First-principles data

As measured, unstrained MnCo2Si (Heusler, Fm-3m) has an ordered moment of 3.57 μB (for Mn). When Heusler MnCo2Si (-2% biaxial strain in the (111) plane) is calculated with DFT (r2SCAN), the density of states within about 0.2 eV of the Fermi level is 0.269 states/eV per atom, the mean Fermi velocity is 5.830 10⁵ m/s, the spin polarisation near the Fermi level is 99.51 %, the largest spin moment on one atom is 3.110 μB, the energy relative to the unstrained cell is 14.76 meV/atom and the mean in-plane stress, positive in tension is -11.22 GPa.